The Zr(Ga) defect in zinc-blende gallium phosphide (charge +1, defect conc. 1E20 cm-3, w/o free-carrier scattering) was studied in r²SCAN + T-matrix and Boltzmann transport (remark: this method missed its lab check on dopants that give free carriers; the defect's scattering is probably a little low), where its ⟨τph-def⁻¹⟩ at 0.5 THz (IFC perturbation only) equals 0.034 ns⁻¹, its ⟨τph-def⁻¹⟩ at 1 THz (IFC perturbation only) equals 0.63 ns⁻¹, its ⟨τph-def⁻¹⟩ at 1.5 THz (IFC perturbation only) equals 4.3 ns⁻¹, its ⟨τph-def⁻¹⟩ at 2 THz (IFC perturbation only) equals 23 ns⁻¹ and its ⟨τph-def⁻¹⟩ at 3 THz (IFC perturbation only) equals 76 ns⁻¹.
Within PBEsol (partly with r²SCAN force constants) + T-matrix and Boltzmann transport, interstitial F in beta-Ga2O3 in C2/m (charge -1, no free-carrier scattering, 1e20 defects/cm³) (remark: the same calculation in r2SCAN missed its lab check on dopants that give free carriers; the defect's scattering is probably a little low) is found to have a ⟨τph-def⁻¹⟩ at 1.5 THz (IFC perturbation only) of 1.5 ns⁻¹, a ⟨τph-def⁻¹⟩ at 2 THz (IFC perturbation only) of 7.7 ns⁻¹, a ⟨τph-def⁻¹⟩ at 3 THz (IFC perturbation only) of 44 ns⁻¹, a ⟨τph-def⁻¹⟩ at 4 THz (IFC perturbation only) of 77 ns⁻¹ and a ⟨τph-def⁻¹⟩ at 6 THz (IFC perturbation only) of 83 ns⁻¹.
Ir on Si's site in 3C-SiC in F-43m (charge +1, no free-carrier scattering, 1e20 defects/cm³) was studied in r²SCAN + T-matrix and Boltzmann transport (remark: this method missed its lab check on dopants that give free carriers; the defect's scattering is probably a little low), where its ⟨τph-def⁻¹⟩ at 2 THz (IFC perturbation only) equals 0.029 ns⁻¹, its ⟨τph-def⁻¹⟩ at 3 THz (IFC perturbation only) equals 0.17 ns⁻¹, its ⟨τph-def⁻¹⟩ at 4 THz (IFC perturbation only) equals 0.62 ns⁻¹, its ⟨τph-def⁻¹⟩ at 6 THz (IFC perturbation only) equals 5.7 ns⁻¹, its ⟨τph-def⁻¹⟩ at 8 THz (IFC perturbation only) equals 91 ns⁻¹ and its ⟨τph-def⁻¹⟩ at 12 THz (IFC perturbation only) equals 47 ns⁻¹.
Within HSE06 (partly with r²SCAN force constants) + T-matrix and Boltzmann transport, Cl on As's site in zinc-blende InAs in F-43m (charge +2, no free-carrier scattering, 1e20 defects/cm³) (remark: the same calculation in r2SCAN missed its lab check on dopants that give free carriers; the defect's scattering is probably a little low) is found to have a ⟨τph-def⁻¹⟩ at 0.5 THz (IFC perturbation only) of 0.52 ns⁻¹, a ⟨τph-def⁻¹⟩ at 1 THz (IFC perturbation only) of 43 ns⁻¹, a ⟨τph-def⁻¹⟩ at 1.5 THz (IFC perturbation only) of 31 ns⁻¹ and a ⟨τph-def⁻¹⟩ at 2 THz (IFC perturbation only) of 68 ns⁻¹.
The C(Al) defect in wurtzite aluminum nitride (defect charge -1, C in a relaxed off-site position, scattering by free carriers excluded, 1e20 defects per cm³) was studied in PBEsol (partly with r²SCAN force constants) + T-matrix and Boltzmann transport (remark: the same calculation in r2SCAN missed its lab check on dopants that give free carriers; the defect's scattering is probably a little low), where its ⟨τph-def⁻¹⟩ at 2 THz (IFC perturbation only) equals 0.44 ns⁻¹, its ⟨τph-def⁻¹⟩ at 3 THz (IFC perturbation only) equals 2.6 ns⁻¹, its ⟨τph-def⁻¹⟩ at 4 THz (IFC perturbation only) equals 10 ns⁻¹, its ⟨τph-def⁻¹⟩ at 6 THz (IFC perturbation only) equals 130 ns⁻¹, its ⟨τph-def⁻¹⟩ at 8 THz (IFC perturbation only) equals 140 ns⁻¹ and its ⟨τph-def⁻¹⟩ at 12 THz (IFC perturbation only) equals 120 ns⁻¹.
The Ta(Al) defect in zinc-blende aluminum phosphide (neutral defect with 2 unpaired electrons, concentration 1 × 10²⁰ cm⁻³) was studied in PBEsol (partly with r²SCAN force constants) + T-matrix and Boltzmann transport (remark: the same calculation in r2SCAN missed its lab check; leaves out scattering by the defect's spin or reorientation), where its ⟨τph-def⁻¹⟩ at 1 THz (IFC perturbation only) equals 0.10 ns⁻¹, its ⟨τph-def⁻¹⟩ at 1.5 THz (IFC perturbation only) equals 0.62 ns⁻¹, its ⟨τph-def⁻¹⟩ at 2 THz (IFC perturbation only) equals 2.5 ns⁻¹, its ⟨τph-def⁻¹⟩ at 3 THz (IFC perturbation only) equals 39 ns⁻¹, its ⟨τph-def⁻¹⟩ at 4 THz (IFC perturbation only) equals 76 ns⁻¹ and its ⟨τph-def⁻¹⟩ at 6 THz (IFC perturbation only) equals 47 ns⁻¹.
The Cᵢ defect in cubic boron arsenide in F4̄3m, #216 (charge state +1, 1 unpaired electron, free-carrier scattering neglected, defect concentration 1 × 10²⁰ cm⁻³) was studied in PBEsol (partly with r²SCAN force constants) + T-matrix and Boltzmann transport (remark: the same calculation in r2SCAN missed its lab check on dopants that give free carriers; leaves out scattering by the defect's spin or reorientation; from a small supercell, whose images affect the defect strongly), where its ⟨τph-def⁻¹⟩ at 1.5 THz (IFC perturbation only) equals 1.0 ns⁻¹, its ⟨τph-def⁻¹⟩ at 2 THz (IFC perturbation only) equals 4.3 ns⁻¹, its ⟨τph-def⁻¹⟩ at 3 THz (IFC perturbation only) equals 57 ns⁻¹, its ⟨τph-def⁻¹⟩ at 4 THz (IFC perturbation only) equals 92 ns⁻¹, its ⟨τph-def⁻¹⟩ at 6 THz (IFC perturbation only) equals 39 ns⁻¹ and its ⟨τph-def⁻¹⟩ at 8 THz (IFC perturbation only) equals 31 ns⁻¹.
Within r²SCAN + T-matrix and Boltzmann transport, the Zn(Mg) defect in B1 magnesium oxide (with 1 × 10²⁰ cm⁻³ of charge-neutral defects) (remark: this method missed its lab check) is found to have a ⟨τph-def⁻¹⟩ at 2 THz (IFC perturbation only) of 0.018 ns⁻¹, a ⟨τph-def⁻¹⟩ at 3 THz (IFC perturbation only) of 0.089 ns⁻¹, a ⟨τph-def⁻¹⟩ at 4 THz (IFC perturbation only) of 0.28 ns⁻¹, a ⟨τph-def⁻¹⟩ at 6 THz (IFC perturbation only) of 1.7 ns⁻¹, a ⟨τph-def⁻¹⟩ at 8 THz (IFC perturbation only) of 23 ns⁻¹ and a ⟨τph-def⁻¹⟩ at 12 THz (IFC perturbation only) of 15 ns⁻¹.
Within r²SCAN + T-matrix and Boltzmann transport, the Fe(Al) defect in sapphire (alumina) (neutral defect with 5 unpaired electrons, concentration 1 × 10²⁰ cm⁻³) (remark: this method missed its lab check; leaves out scattering by the defect's spin or reorientation) is found to have a ⟨τph-def⁻¹⟩ at 2 THz (IFC perturbation only) of 0.045 ns⁻¹, a ⟨τph-def⁻¹⟩ at 3 THz (IFC perturbation only) of 0.24 ns⁻¹, a ⟨τph-def⁻¹⟩ at 4 THz (IFC perturbation only) of 0.83 ns⁻¹, a ⟨τph-def⁻¹⟩ at 6 THz (IFC perturbation only) of 6.8 ns⁻¹, a ⟨τph-def⁻¹⟩ at 8 THz (IFC perturbation only) of 33 ns⁻¹ and a ⟨τph-def⁻¹⟩ at 12 THz (IFC perturbation only) of 45 ns⁻¹.
The Mo(Zn) defect in wurtzite zinc oxide (charge +4, defect conc. 1E20 cm-3, w/o free-carrier scattering) was studied in r²SCAN + T-matrix and Boltzmann transport (remark: this method missed its lab check on dopants that give free carriers; the defect's scattering is probably a little low; the change in the bonds probably reaches beyond the atoms calculated; rough, as a distortion around the defect is nearly unstable), where its ⟨τph-def⁻¹⟩ at 1.5 THz (IFC perturbation only) equals 64 ns⁻¹, its ⟨τph-def⁻¹⟩ at 2 THz (IFC perturbation only) equals 230 ns⁻¹, its ⟨τph-def⁻¹⟩ at 3 THz (IFC perturbation only) equals 150 ns⁻¹ and its ⟨τph-def⁻¹⟩ at 4 THz (IFC perturbation only) equals 140 ns⁻¹.
Within r²SCAN + T-matrix and Boltzmann transport, the Te(C) defect in C (carbon) in Fd3̄m, #227 (charge +2, defect conc. 1E20 cm-3, w/o free-carrier scattering) (remark: this method missed its lab check on dopants that give free carriers) is found to have a ⟨τph-def⁻¹⟩ at 4 THz (IFC perturbation only) of 0.19 ns⁻¹, a ⟨τph-def⁻¹⟩ at 6 THz (IFC perturbation only) of 1.0 ns⁻¹, a ⟨τph-def⁻¹⟩ at 8 THz (IFC perturbation only) of 3.7 ns⁻¹, a ⟨τph-def⁻¹⟩ at 12 THz (IFC perturbation only) of 29 ns⁻¹, a ⟨τph-def⁻¹⟩ at 16 THz (IFC perturbation only) of 160 ns⁻¹ and a ⟨τph-def⁻¹⟩ at 24 THz (IFC perturbation only) of 96 ns⁻¹.
Within r²SCAN + T-matrix and Boltzmann transport, the B(Sb) defect in zinc-blende gallium antimonide (charge -2, defect conc. 1E20 cm-3, w/o free-carrier scattering) (remark: this method missed its lab check on dopants that give free carriers; the defect's scattering is probably a little low) is found to have a ⟨τph-def⁻¹⟩ at 0.5 THz (IFC perturbation only) of 0.018 ns⁻¹, a ⟨τph-def⁻¹⟩ at 1 THz (IFC perturbation only) of 0.48 ns⁻¹, a ⟨τph-def⁻¹⟩ at 1.5 THz (IFC perturbation only) of 12 ns⁻¹, a ⟨τph-def⁻¹⟩ at 2 THz (IFC perturbation only) of 57 ns⁻¹ and a ⟨τph-def⁻¹⟩ at 3 THz (IFC perturbation only) of 5.4 ns⁻¹.
The As(Si) defect in β-silicon nitride in P6₃/m, #176 (charge +1, defect conc. 1E20 cm-3, w/o free-carrier scattering) was studied in r²SCAN + T-matrix and Boltzmann transport (remark: this method missed its lab check on dopants that give free carriers; the defect's scattering is probably a little low; this method makes the pure crystal's conductivity far too high), where its ⟨τph-def⁻¹⟩ at 2 THz (IFC perturbation only) equals 0.023 ns⁻¹, its ⟨τph-def⁻¹⟩ at 3 THz (IFC perturbation only) equals 0.40 ns⁻¹, its ⟨τph-def⁻¹⟩ at 4 THz (IFC perturbation only) equals 0.42 ns⁻¹, its ⟨τph-def⁻¹⟩ at 6 THz (IFC perturbation only) equals 1.6 ns⁻¹, its ⟨τph-def⁻¹⟩ at 8 THz (IFC perturbation only) equals 11 ns⁻¹ and its ⟨τph-def⁻¹⟩ at 12 THz (IFC perturbation only) equals 40 ns⁻¹.
The K(Ga) defect in ZB gallium arsenide (defect charge -2, K in a relaxed off-site position, scattering by free carriers excluded, 1e20 defects per cm³) was studied in r²SCAN + T-matrix and Boltzmann transport (remark: this method missed its lab check on dopants that give free carriers; the defect's scattering is probably a little low; rough, as an atom is too loosely held to be harmonic), where its ⟨τph-def⁻¹⟩ at 0.5 THz (IFC perturbation only) equals 0.33 ns⁻¹, its ⟨τph-def⁻¹⟩ at 1 THz (IFC perturbation only) equals 250 ns⁻¹, its ⟨τph-def⁻¹⟩ at 1.5 THz (IFC perturbation only) equals 54 ns⁻¹, its ⟨τph-def⁻¹⟩ at 2 THz (IFC perturbation only) equals 100 ns⁻¹, its ⟨τph-def⁻¹⟩ at 3 THz (IFC perturbation only) equals 77 ns⁻¹ and its ⟨τph-def⁻¹⟩ at 4 THz (IFC perturbation only) equals 36 ns⁻¹.
The Hᵢ defect in zinc-blende aluminum arsenide in F4̄3m, #216 (charge +1, defect conc. 1E20 cm-3, w/o free-carrier scattering) was studied in r²SCAN + T-matrix and Boltzmann transport (remark: this method missed its lab check on dopants that give free carriers; the defect's scattering is probably a little low; rough, as an atom is too loosely held to be harmonic), where its ⟨τph-def⁻¹⟩ at 0.5 THz (IFC perturbation only) equals 0.077 ns⁻¹, its ⟨τph-def⁻¹⟩ at 1 THz (IFC perturbation only) equals 1.9 ns⁻¹, its ⟨τph-def⁻¹⟩ at 1.5 THz (IFC perturbation only) equals 26 ns⁻¹, its ⟨τph-def⁻¹⟩ at 2 THz (IFC perturbation only) equals 140 ns⁻¹, its ⟨τph-def⁻¹⟩ at 3 THz (IFC perturbation only) equals 57 ns⁻¹ and its ⟨τph-def⁻¹⟩ at 4 THz (IFC perturbation only) equals 31 ns⁻¹.
Within PBEsol (partly with r²SCAN force constants) + T-matrix and Boltzmann transport, the Sb(B) defect in zinc-blende boron phosphide (charge +2, defect conc. 1E20 cm-3, w/o free-carrier scattering) (remark: the same calculation in r2SCAN missed its lab check on dopants that give free carriers; from a small supercell, whose images affect the defect strongly) is found to have a ⟨τph-def⁻¹⟩ at 1.5 THz (IFC perturbation only) of 0.035 ns⁻¹, a ⟨τph-def⁻¹⟩ at 2 THz (IFC perturbation only) of 0.12 ns⁻¹, a ⟨τph-def⁻¹⟩ at 3 THz (IFC perturbation only) of 0.68 ns⁻¹, a ⟨τph-def⁻¹⟩ at 4 THz (IFC perturbation only) of 2.8 ns⁻¹, a ⟨τph-def⁻¹⟩ at 6 THz (IFC perturbation only) of 74 ns⁻¹ and a ⟨τph-def⁻¹⟩ at 8 THz (IFC perturbation only) of 120 ns⁻¹.